Calculated properties

Calculations on trigonal SnPbSi (space group P-3m1, No. 164) with r²SCAN yield a volume of 31.7 Å³ per atom.